compound & symmetry & case & theory & remark & result \\
\hline
baddeleyite-type hafnium oxide & - & substitutional Ag impurity at the Hf site, charge state -3 & r²SCAN & such values missed their lab check & initial-state ΔBE(O 1s) vs. defect-free crystal (single atom at r = 3.6 Å from defect center) -0.62 eV; initial-state ΔBE(O 1s) vs. defect-free crystal (single atom at r = 4.6 Å from defect center) -0.86 eV \\
hydroxylated alpha-Al$_{2}$O$_{3}$ (0001) surface with 15.3 bridging OH groups per square nanometre & - & reaction O-AlCl2* + H2O → O-AlCl(OH)* + HCl (co-reactant's ligand exchange; following O-H* + AlCl3 → O-AlCl2* + HCl; the grafted Al is bonded to one O and two OH of the surface), lateral cell area of 1.37 nm² & RPBE//r2SCAN+rVV10 & r2SCAN+rVV10 missed its lab check on barriers; a lower path may exist; the products lie above the transition state; the saddle covers only part of the step & E$_{a}$ (relative to the adsorbed state) 0.19 eV; energy of the transition state above the separated reactants 0.04 eV; overall reaction barrier, maximum energy rise from any state to a subsequent state, including product desorption 0.36 eV \\
indium gallium oxide (amorphous, 1 In per 2 Ga) & - & Ga atom (neighbours O at 1.83, 1.86, 1.89 and 1.98 Å; H at 2.11 Å; nearest metal Ga at 3.08 Å; 2.11 Å from the defect) at interstitial H (charge 0; as H on metal; nearest metals Ga at 2.1 Å, Ga at 2.5 Å, In at 2.5 Å, Ga at 2.6 Å and Ga at 3.1 Å) & HSE06 on r2SCAN geometries & a learned potential made the glass; this method's Ga and In couplings were 30 to 70% too small in two measured radicals; the isotropic part lacks core polarization; this form is never the stable one in HSE06 & A$_{iso}$(⁶⁹Ga) -122 MHz; principal ⁶⁹Ga hyperfine coupling constant of smallest magnitude -112 MHz; intermediate-magnitude principal component of the gallium-69 hyperfine interaction -125 MHz; largest-magnitude ⁶⁹Ga A-tensor principal component -127 MHz \\
O vacancy near the interface of monoclinic-phase HfO$_{2}$(001) on an amorphous SiO$_{2}$ layer & - & interface 1, depth 6.2 Å into a-SiO$_{2}$, 2 silicon neighbors & HSE06 & one site in one model; this method missed its lab check & a$_{iso}$ (29Si, atom with the most spin, q = +1) -246.2 MHz \\
InGaZnO$_{4}$ in the amorphous phase & - & In atom (neighbours O at 2.10, 2.17, 2.19, 2.21, 2.25 and 2.34 Å; nearest metal Ga at 2.97 Å; 4.35 Å from the defect) at an O vacancy (charge +1; the missing O was bonded to 1 Ga and 2 Zn; nearest metals Ga at 1.7 Å, Zn at 2.1 Å, Zn at 2.4 Å, Ga at 3.2 Å and Ga at 3.4 Å) & LAK on r2SCAN geometries & a learned potential made the glass; it may ionize in a larger cell; this form is never the stable one in HSE06 & site-projected s spin magnetisation (PAW sphere) 0.002 electrons; spin-up minus spin-down p occupancy of the atom's PAW sphere 0.000 electrons; net spin of d character in the atom's projector augmented-wave sphere 0.000 electrons \\
Ce-doped polar orthorhombic Hf$_{0.5}$Zr$_{0.5}$O$_{2}$ (Pca2₁) with Ce on 6.25% of cation sites & - & film constrained in plane to the (111) net of the polar phase, biaxially strained by +1%, own lowest-energy orientation, alloy modeled by one Hf$_{15}$Zr$_{15}$Ce$_{2}$O$_{64}$ SQS & r2SCAN+rVV10 & - & average effective coordination number of O 3.4; average bond length of O 2.152 Å \\
SiOₓ glass (x = 1.75, simulated as Si$_{40}$O$_{70}$) & - & reaction Si-O + NH3 → Si-NH2 + H-O of one molecule with one Si-O bond, for cleavage of one representative 1.63 Å bond between the attacked Si, bound to 3 O and 1 Si, and the leaving O, bridging 2 Si at 147° & PBE0-D3(BJ) on r2SCAN+rVV10 geometries & barely checked against measurements; the glass is a bond-switching model; probably about 0.2 eV too low, to judge by coupled cluster on molecules; the attacked bond doesn't fully break & E(TS) − E(free molecule) − E(empty glass) 1.95 eV \\
tetragonal pentavanadium trisilicide & - & r2SCAN-optimized geometry & PBEsol + Boltzmann transport with a constant mean free path & not checked against measurements & orbital contribution to the transverse MR ratio (3-axis avg., B·λ = 100 T·nm) 4.6 %; orbital contribution to the transverse MR ratio (3-axis avg., B·λ = 1000 T·nm) 83 %; orbital magnetoresistance with field parallel to current (average of three axes, B times mean free path = 100 T nm) 1.9 %; orbital magnetoresistance with field parallel to current (average of three axes, B times mean free path = 1000 T nm) 25 % \\
gaseous SnCl4(NMe3) & - & - & PBE0-D3(BJ) & - & r(Sn-Cl) between the central atom and the ligand 2.339 Å; r(Sn-N) between the central atom and the ligand 2.401 Å; partial charge on the central Sn from IAO population analysis 1.27 e; Bader charge of the central Sn atom 2.10 e \\
indium gallium oxide (amorphous, 2 In per 1 Ga) & - & O atom (bonded to 3 In and 1 Ga; 3.87 Å from the defect) at an O vacancy (charge 0; the missing O was bonded to 4 In; nearest metals In at 1.9 Å, In at 2.1 Å, In at 2.2 Å, In at 2.6 Å and In at 3.6 Å) & LAK on r2SCAN geometries & such values missed their lab check; a learned potential made the glass; it may ionize in a larger cell & ¹⁷O C_Q -1.84 MHz \\
clean iridium (111) surface & - & butanethiol adsorbed, slab cell with a surface area of 1.02 nm² & transition-state theory on r2SCAN+rVV10 & - & molecular desorption activation energy from the local Arrhenius slope at 250 °C 1.88 eV; log10 A (s⁻¹), molecular desorption, 250 °C 18.1; log10(k$_{des}$/s⁻¹) for molecular desorption at 150 °C -4.3; log10(k$_{des}$/s⁻¹) for molecular desorption at 250 °C 0.0; log10(k$_{des}$/s⁻¹) for molecular desorption at 350 °C 2.9; log10(k$_{des}$/s⁻¹) for molecular desorption at 450 °C 5.0 \\
diamond-cubic Ge & Fd-3m & interstitial Mn, net spin 5 μB at charge +2 and 4 μB at charge +1 & HISS & such barriers missed their lab check, and real ones can be far lower & Marcus barrier for electron capture in charge state +2 0.32 eV; classical hole trapping barrier from configuration-coordinate potential energy curves, defect charge +1 before capture 0.89 eV; Marcus activation energy for hole capture by the defect in charge state +1 1.06 eV \\
Mo(111)/wz-AlN(0001)/Mo(111) heterostructure under short-circuit conditions & - & 8-cation-layer monodomain film, abrupt interfaces, body-centered cubic molybdenum strained to match & PBEsol with a finer k-mesh on r2SCAN+rVV10 geometries & the same calculation in r2SCAN+rVV10 missed its lab check; an electrode reconstructed; includes any change in the interface's bonding & electron barrier change ΔΦ$_{n}$ upon polarization switching (away from the electrode minus toward it) 0.01 eV \\
bare Co(0001) as against amorphous SiO$_{2}$ with 4.1 × 10¹⁴ OH/cm² & - & initial uptake of MoCl5 after the inhibitor 3-hexyne (100 Pa; a full layer wherever it stays), p$_{precursor}$ = 10 Pa & transition-state theory on optB88-vdW//r2SCAN+rVV10 (no better than guessing on published processes) & r2SCAN+rVV10 missed its lab check on sticking probabilities; first steps on ideal surfaces, not a film's selectivity; one patch of a glass that a learned potential made; the limits are for a further step that takes 1 s or no time; the slab has a lower form; this approach missed its lab check on selectivity; uptake on Co(0001) is rough; uptake on SiO2 may be too low & lower bound on the uptake rate on Co(0001) relative to that on SiO$_{2}$ at 250 °C, as log10 -3.4; lower bound on the uptake rate on Co(0001) relative to that on SiO$_{2}$ at 400 °C, as log10 -6.3; lower bound on the uptake rate on Co(0001) relative to that on SiO$_{2}$ at 550 °C, as log10 -7.7; upper limit of log10 of the uptake rate on Co(0001) over that on SiO$_{2}$ at 250 °C 0.0; upper limit of log10 of the uptake rate on Co(0001) over that on SiO$_{2}$ at 400 °C 0.4; upper limit of log10 of the uptake rate on Co(0001) over that on SiO$_{2}$ at 550 °C 1.0 \\
a-InGaZnO (In:Ga:Zn = 1:2:1) & - & O atom (neighbours Ga at 1.86 Å (which has 5 O), Zn at 1.91 Å (4 O), In at 2.06 Å (5 O); 2.53 Å from the defect) at an O vacancy (charge +2; the missing O was bonded to 1 In and 2 Ga; nearest metals In at 1.8 Å, Ga at 1.9 Å, Ga at 2.2 Å, Ga at 3.5 Å and Zn at 3.7 Å) & HSE06 ΔSCF on r2SCAN geometries & not checked against measurements; a learned potential made the glass; includes a lasting rearrangement of the glass; without the cell's charged background, about 0.2 eV higher per unit of positive charge & O 1s chemical shift in binding energy, referenced to the average of all O sites in the defect-free film -0.51 eV \\
hcp ruthenium & - & Zn–vacancy pair moving on the Ru sublattice, path: the lowest for long-range travel & RPBE & - & migration energy ΔE$_{m}$ 2.00 eV \\